Computed values

With ωB97M-V/SMD//B3LYP-D4, we obtain for Si-C bond rupture in the SiF3-CH2Cl model cluster by OH⁻(aq), representing a pristine or plasma-processed low-k film (1 M etchant, 3 more waters treated explicitly, associative channel) (remark: this method missed its lab check) a gas-phase electronic part of the Gibbs energy barrier at 25 °C of 144.0 kJ/mol, a continuum solvation part of the Gibbs energy barrier at 25 °C of -13.1 kJ/mol, a zero-point part of the Gibbs energy barrier at 25 °C of -10.0 kJ/mol, a thermal enthalpy part of the Gibbs energy barrier at 25 °C of -3.8 kJ/mol and an entropic (-TΔS) part of the Gibbs energy barrier at 25 °C of 8.4 kJ/mol. Calculations on interstitial Au in HfZrO4 (Cmmm) with hybrid DFT (HSE06) (remark: a further charge may be stable; a lower state may be missing; the carriers may be the host's own; this method missed its lab check) yield a highest stable charge of 5 e and a lowest stable charge of -1 e. With r²SCAN+rVV10, we obtain for an unsupported 8-cation-layer ZrO2 (100) slab cleaved from the tetragonal P42/nmc phase (H2O adsorbed on both surfaces at 3 per 37 Å² each, indexed to lattice parameters 3.6, 3.6 and 5.2 Å) (remark: not checked against measurements; it may have no barrier to the lower form; only metastable) an energy relative to the bulk monoclinic (P21/c) phase and free H2O at 0 K of 27.4 meV per cation and an energy above the lowest structure found for this film of 8 meV per cation. With optB88-vdW//rev-vdW-DF2, we obtain for the reaction SiO* → O* + Si* on Si-terminated Mo3Si(110) precovered with 11.8 O per nm² (1.35 nm² cell) (remark: the same calculation in rev-vdW-DF2 missed its lab check on clean surfaces' barriers; the layer has a lower arrangement that the search missed; the barrier may be too high, as the path starts above the reactants' lowest state; the saddle has no imaginary mode on a rigid slab; the surface itself rearranges; the layer rearranges into a higher form than its reference, and a lower one may exist; any barrier to entering the layer is left out) an energy of the transition state relative to the gas-phase reactant of -0.75 eV. Calculations on a parallel bilayer of GaSe-type InS on ZrSe2 midway between AbC AbbA and AbC BccB stacking (atomic planes listed from the bottom, A/B/C for anions, layers strained to share one in-plane unit cell) with HSE06-D3(BJ) on r²SCAN+rVV10 geometries (remark: not checked against measurements; sensitive to the layer spacing, which this method didn't relax) yield an energy relative to AbC AbbA stacking of 36.91 meV per unit cell. Calculations on a parallel-plate capacitor of wurtzite-type Al0.67Sc0.33N(0001) with both Pt(111) plates grounded (8 cation planes thick, ordered alloy with zigzag chains of the rarer cation, fcc Pt strained to fit the film, abrupt single-domain model, polarized from bottom to top, with one N vacancy in the outermost layer at the bottom interface, one per 55 Å², neutral cell, planes counted from the interface that the polarization points away from) with r²SCAN+rVV10 (remark: not checked against measurements) yield a defect-induced band shift relative to the Fermi level in cation plane 7 of -0.03 eV and a defect-induced band shift relative to the Fermi level in cation plane 8 of -0.02 eV. With DLPNO-CCSD(T)/CBS//B3LYP-D4 plus ωB97M-V/SMD solvation, we obtain for the aqueous cleavage of the Si-H bond of Si(SiH3)3-H (a cluster model of silicon) by OH⁻ (no further explicit waters, etchant at 1 mol/L, associative path) (remark: this method missed its lab check; no saddle was found, so a constrained structure stands in for it; with so few waters the separated reactants lie too high, so the etchant seems too reactive) a Gibbs energy of the first transition state relative to the separated reactants (Si-O forms, 25 °C) of 31.3 kJ/mol. With r²SCAN+rVV10, we obtain for tetragonal MoSi2(110)/graphene-bilayer coincidence interface with B replacing Si (solute replacing Si at its most compressed site, area per solute 0.71 nm², 4:13 surface unit-cell matching, misorientation 13.9°, graphene ε = 2.1% / 1.8%) (remark: not checked against measurements; an idealized interface, with no sites tried inside the graphene) a segregation energy from a substitutional site in bulk MoSi2 (negative if bound) of 0.02 eV. With ωB97M-V//r²SCAN+rVV10, we obtain for the ligand transfer F* + AlCl3 → Cl* + AlFCl2, which hands Cl to a top Zn atom (originally bonded to 5 F) on ZnF2(110) (1.65 nm² cell) (remark: not checked against measurements) an energy of the most strongly bound state found (relative to the separated reactants) of -3.34 eV and a reaction energy (from the most strongly bound state found to the separated products) of 2.82 eV. Calculations on the etch step (*N)2(*NH)SiCl + HCl(g) → (*N)(*NH)SiCl2 + *NH (HCl breaking the Si-N back bond (to *N)) on (0001) surface of β-Si3N4 terminated by Cl (6.0 nm⁻²) and NH (6.0 nm⁻²) (simulation cell of 1.50 nm²) with HSE06-D3(BJ)//r²SCAN+rVV10 (remark: not checked against measurements; the product is barely a minimum) yield a reaction energy (from the separated reactants to the product) of 2.52 eV. With harmonic transition-state theory on rev-vdW-DF2, we obtain for the cleavage of N2O* into NO* and N* on the (111) face of iridium predosed with 2.5 Me-amd per square nanometre (1.61 nm² cell, Me-amd: N,N'-dimethylacetamidinate) (remark: this method missed its lab check on clean surfaces' barriers; the barrier may be too high, as the path starts above the reactants' lowest state) a log10 of the forward rate constant in s⁻¹ (200 °C) of 5.7, a log10 of the forward rate constant in s⁻¹ (300 °C) of 6.9, a log10 of the forward rate constant in s⁻¹ (400 °C) of 7.8, a log10 of the backward rate constant in s⁻¹ (300 °C, per site at unit coverages) of -2.7 and a log10 of the reaction probability per collision from the gas (300 °C, if the layer doesn't block it) of -0.5. Calculations on the reactant complex (RC) of the protolysis InClI2(g) + HI(g) → InI3(g) + HCl(g) (multiplicity = 1) with ωB97M-V//ωB97X-D3(BJ) (remark: not checked against measurements) yield an enthalpy at 298 K relative to the separated reactants of -25.9 kJ/mol. With LAK on r²SCAN geometries, we obtain for a Zn atom (bonded to 4 O at 1.92 to 2.06 Å) in amorphous gallium zinc oxide with an atomic Ga:Zn ratio of 1:5 (pristine, quenched model 5) (remark: such values missed their lab check; a learned potential made the glass; the sign means little, as η is near 1) a quadrupole coupling C_Q of ⁶⁷Zn of 26.7 MHz. Calculations on perovskite-phase GdScO3 (single-domain Pnma film, (110) epitaxy, isotropic in-plane strain -2%, pseudocubic b ≥ a, lattice vectors held fixed, 0 K) with DFT (LDA) (remark: not checked against measurements) yield a permittivity between fields of ±1 MV/cm (normal to the film) of 21.6, a polarization induced by 1 MV/cm (normal to the film) of 1.82 μC/cm² and an energy density stored at 1 MV/cm (normal to the film) of 0.91 J/cm³. With DFT (r2SCAN), we obtain for sulfur on the tellurium sublattice at the Te-core 30° Shockley partial dislocation in cadmium telluride (CdTe) (F-43m, no. 216) (b = (1/6)⟨112⟩, line along ⟨110⟩, gliding on (111), most stable core structure found, 18.5 Å of dislocation line per defect) a distance from S to its nearest atom (at the core, charge 0) of 2.49 Å, a Löwdin charge of S (at the core, charge 0) of -1.07 e, a distance of its best site from the core's centre (charge 0) of 2.2 Å and an excess Voronoi volume of its best site in the clean core (charge 0) of 4.8 %. With DFT (r2SCAN), we obtain for an In atom (bonded to 5 O; 3.67 Å from the defect) at interstitial H (charge -1; as H on metal; nearest metals In at 1.8 Å, Ga at 1.9 Å, Zn at 2.5 Å, Zn at 3.2 Å and In at 3.3 Å) in amorphous In-Ga-Zn-O (In:Ga:Zn = 2:1:3) (remark: such values missed their lab check, which had only other elements; a learned potential made the glass; usually not the lowest form at this charge; includes a lasting rearrangement of the glass) a quadrupole coupling C_Q of ¹¹⁵In of -117 MHz and a field-gradient asymmetry η of 0.10.